Computed values

Task: estimate the HSE06 on r2SCAN geometries result for an O atom (bonded to 3 In and 1 Zn; 3.76 Å from the defect) at interstitial H (charge -1; as a hydroxyl; nearest metals Ga at 2.3 Å, Zn at 2.5 Å, Ga at 2.6 Å, In at 2.8 Å and In at 2.8 Å) in amorphous InGaZnO_x (In/Ga/Zn molar ratio 3/2/1) (remark: such values missed their lab check; a learned potential made the glass; metals trap two of the electrons, and in HSE06 such forms are almost never as stable as charge +1; includes a lasting rearrangement of the glass).
Answer: quadrupole coupling C_Q of ¹⁷O 3.19 MHz

Q: What does HSE06 on r2SCAN geometries give for an O atom (neighbours Zn at 1.96 Å (which has 4 O), In at 2.03 Å (5 O), In at 2.13 Å (5 O); 2.53 Å from the defect) at an O vacancy (charge +2; the missing O was bonded to 4 In; nearest metals In at 2.1 Å, In at 2.3 Å, In at 2.6 Å, In at 2.7 Å and Zn at 3.0 Å) in amorphous oxide of In and Zn in the atomic ratio 1:1 (remark: such values missed their lab check; a learned potential made the glass; includes a lasting rearrangement of the glass)?
A: The quadrupole coupling C_Q of ¹⁷O is 5.57 MHz and the field-gradient asymmetry η is 0.16.

Task: estimate the HSE06 on r2SCAN geometries result for an O atom (bonded to 1 In and 3 Zn at 1.93 to 2.14 Å) in amorphous oxide of In and Zn in the atomic ratio 1:2 (undefected host, quenched structure no. 2) (remark: such values missed their lab check; a learned potential made the glass).
Answer: quadrupole coupling C_Q of ¹⁷O 3.16 MHz

Q: What does r²SCAN give for an O atom (bonded to 2 In and 1 Zn; 2.76 Å from the defect) at an O vacancy (charge +2; the missing O was bonded to 2 In and 1 Ga; nearest metals In at 2.6 Å, In at 2.6 Å, Zn at 2.8 Å, In at 2.9 Å and Ga at 3.1 Å) in amorphous InGaZnO4 (cooled at 270 K/ps) (remark: such values missed their lab check; a learned potential made the glass)?
A: The quadrupole coupling C_Q of ¹⁷O is 5.97 MHz and the field-gradient asymmetry η is 0.43.

Task: estimate the LAK on r2SCAN geometries result for an O atom (bonded to 1 In, 1 Ga and 1 Zn; 2.62 Å from the defect) at an O vacancy holding one H (charge -1; as H on metal; the missing O was bonded to 1 In, 2 Ga and 1 Zn; nearest metals Ga at 1.3 Å, In at 1.7 Å, Zn at 2.7 Å, Ga at 3.1 Å and Zn at 3.3 Å) in amorphous InGaZnO_x (In/Ga/Zn molar ratio 2/1/3) (remark: such values missed their lab check; a learned potential made the glass; metals trap two of the electrons, and in HSE06 such forms are almost never as stable as charge +1).
Answer: quadrupole coupling C_Q of ¹⁷O 4.36 MHz

Q: What does HSE06 on r2SCAN geometries give for an O atom (bonded to 2 In and 2 Zn; 3.47 Å from the defect) at an O vacancy holding one H (charge +1; as H on metal; the missing O was bonded to 2 Ga and 1 Zn; nearest metals Ga at 1.9 Å, Zn at 1.9 Å, Ga at 2.4 Å, Ga at 2.4 Å and Ga at 3.4 Å) in amorphous InGaZnO_x (In/Ga/Zn molar ratio 2/1/1) (remark: such values missed their lab check; a learned potential made the glass; the sign means little, as η is near 1)?
A: The quadrupole coupling C_Q of ¹⁷O is 1.29 MHz.

Task: estimate the r²SCAN result for an O atom (bonded to 4 Zn; 2.78 Å from the defect) at interstitial H (charge -1; as H on metal; nearest metals Zn at 1.7 Å, Zn at 1.7 Å, Zn at 2.8 Å, Ga at 2.8 Å and Zn at 3.1 Å) in amorphous oxide of Ga and Zn in the atomic ratio 1:2 (remark: such values missed their lab check; a learned potential made the glass; usually not the lowest form at this charge).
Answer: quadrupole coupling C_Q of ¹⁷O 2.94 MHz and field-gradient asymmetry η 0.62

Q: What does LAK on r2SCAN geometries give for an O atom (bonded to 1 In and 3 Zn; 3.09 Å from the defect) at an O vacancy holding one H (charge +1; as H on metal; the missing O was bonded to 4 Zn; nearest metals Zn at 1.7 Å, Zn at 2.0 Å, Zn at 2.4 Å, Zn at 2.6 Å and Zn at 3.4 Å) in amorphous oxide of In and Zn in the atomic ratio 1:3 (remark: such values missed their lab check; a learned potential made the glass; includes a lasting rearrangement of the glass)?
A: The quadrupole coupling C_Q of ¹⁷O is -2.27 MHz.

Q: What does LAK on r2SCAN geometries give for an O atom (bonded to 2 In, 1 Ga and 1 Zn; to 1 In, 1 Ga and 1 Zn without the defect; 3.11 Å from the defect) at interstitial H (charge -1; as a hydroxyl; nearest metals Zn at 2.3 Å, Ga at 2.4 Å, Zn at 2.9 Å, In at 2.9 Å and Ga at 3.0 Å) in amorphous In-Ga-Zn oxide (In:Ga:Zn = 1:2:1) (remark: such values missed their lab check; a learned potential made the glass; metals trap two of the electrons, and in HSE06 such forms are almost never as stable as charge +1; includes a lasting rearrangement of the glass)?
A: The quadrupole coupling C_Q of ¹⁷O is 3.59 MHz.

Task: estimate the LAK on r2SCAN geometries result for an O atom (bonded to 2 In and 1 Ga; 3.93 Å from the defect) at interstitial H (charge +1; as a hydroxyl; nearest metals Ga at 2.3 Å, Ga at 2.4 Å, Ga at 2.6 Å, Zn at 2.7 Å and In at 2.7 Å) in amorphous In-Ga-Zn oxide (In:Ga:Zn = 2:2:1) (remark: such values missed their lab check; a learned potential made the glass).
Answer: quadrupole coupling C_Q of ¹⁷O 5.18 MHz

Task: estimate the r²SCAN result for an O atom (bonded to 3 In and 1 Zn; 3.27 Å from the defect) at interstitial H (charge +1; as a hydroxyl; nearest metals Zn at 2.4 Å, In at 2.5 Å, Zn at 2.5 Å, In at 2.6 Å and In at 2.6 Å) in amorphous InGaZnO_x (In/Ga/Zn molar ratio 4/2/3) (remark: such values missed their lab check; a learned potential made the glass).
Answer: quadrupole coupling C_Q of ¹⁷O 2.72 MHz and field-gradient asymmetry η 0.55

Task: estimate the r²SCAN result for an O atom (bonded to 3 In at 2.03 to 2.09 Å) in amorphous In2O3 (undefected host, quenched structure no. 3) (remark: such values missed their lab check; a learned potential made the glass).
Answer: quadrupole coupling C_Q of ¹⁷O 5.88 MHz and field-gradient asymmetry η 0.45